Calculated properties

rev-vdW-DF2 run on Si(001)-2×1 with all other surface sites capped by H, band of the twist of SiH2 bonded to C and Cl (one mode per cell) at the reacting site after the step SiH2Cl2(g) → SiH2Cl* + Cl* (at the two atoms of one dimer (bare Si and bare C)), cell area 2.4 nm² (remark: not checked against measurements; the product may have lower forms) finished: IR intensity per cell from the dynamic dipole normal to the surface = 0.0 km/mol
binary-encounter-Bethe (BEB) theory on Hartree-Fock orbitals with an ωB97M-V threshold run on gaseous SnCl2(PMe3), name: dichloro(trimethylphosphine)tin (remark: not checked against measurements) finished: total electron-impact ionization cross section at 10 eV = 0.488 Å², total electron-impact ionization cross section at 12 eV = 1.39 Å², total electron-impact ionization cross section at 15 eV = 4.12 Å², total electron-impact ionization cross section at 20 eV = 9.27 Å², total electron-impact ionization cross section at 30 eV = 16.3 Å², total electron-impact ionization cross section at 50 eV = 21.6 Å²